First-principles data

- short-circuited SrMoO$_3$/PbTiO$_3$/SrMoO$_3$ (001) capacitor with a tetragonal P4mm film and MoO$_2$-terminated electrodes, 17 cation planes thick, ending in PbO, cubic perovskite SrMoO3 strained to fit the film, abrupt single-domain model, planes counted from the interface that the polarization points away from: r²SCAN+rVV10 (remark: not checked against measurements) electronic density of states D(E$_F$) in cation layer 1 0.023 per eV per cation, electronic density of states D(E$_F$) in cation layer 2 0.035 per eV per cation, electronic density of states D(E$_F$) in cation layer 3 0.0013 per eV per cation, electronic density of states D(E$_F$) in cation layer 4 0.0025 per eV per cation, electronic density of states D(E$_F$) in cation layer 5 0.00034 per eV per cation, electronic density of states D(E$_F$) in cation layer 6 0.025 per eV per cation
- a shorted capacitor of polar (Pca21) HfO2 (111) between Ru(0001) electrodes, 6 cation planes thick, hcp Ru strained to fit the film, abrupt single-domain model, polarization counted from cubic fluorite, polarized from bottom to top, with one O vacancy just above cation plane 1 from the bottom (by its place in the cubic fluorite), on a site that is fourfold in the bulk, one per 45 Å², neutral cell, planes counted from the interface that the polarization points away from: r²SCAN+rVV10 (remark: not checked against measurements) electronic density of states D(E$_F$) in cation layer 1 0.13 per eV per cation, electronic density of states D(E$_F$) in cation layer 2 0.0063 per eV per cation, electronic density of states D(E$_F$) in cation layer 3 0.00040 per eV per cation, electronic density of states D(E$_F$) in cation layer 4 0.00036 per eV per cation, electronic density of states D(E$_F$) in cation layer 5 0.0069 per eV per cation, electronic density of states D(E$_F$) in cation layer 6 0.14 per eV per cation
- tetragonal (P4mm) BaTiO$_3$(001) sandwiched between short-circuited Pt(001) electrodes, 17 cation planes thick, ending in BaO, at -3% biaxial strain, fcc Pt strained to fit the film, single domain, planes counted from the interface that the polarization points away from: r²SCAN+rVV10 (remark: not checked against measurements; an interface reacted) electronic density of states D(E$_F$) in cation layer 1 0.016 per eV per cation, electronic density of states D(E$_F$) in cation layer 2 0.011 per eV per cation, electronic density of states D(E$_F$) in cation layer 3 0.00017 per eV per cation, electronic density of states D(E$_F$) in cation layer 4 0.00066 per eV per cation, electronic density of states D(E$_F$) in cation layer 5 6.4e-06 per eV per cation, electronic density of states D(E$_F$) in cation layer 6 3.7e-05 per eV per cation
- short-circuited SrRuO$_3$/PbTiO$_3$/SrRuO$_3$ (001) capacitor with a tetragonal P4mm film and SrO-terminated electrodes, 17 cation planes thick, ending in TiO2, cubic perovskite SrRuO3 strained to fit the film, abrupt single-domain model, planes counted from the interface that the polarization points away from: r²SCAN+rVV10 (remark: not checked against measurements) electronic density of states D(E$_F$) in cation layer 1 0.011 per eV per cation, electronic density of states D(E$_F$) in cation layer 2 0.0019 per eV per cation, electronic density of states D(E$_F$) in cation layer 3 0.00020 per eV per cation, electronic density of states D(E$_F$) in cation layer 4 6e-05 per eV per cation, electronic density of states D(E$_F$) in cation layer 5 1.1e-05 per eV per cation, electronic density of states D(E$_F$) in cation layer 6 1.5e-06 per eV per cation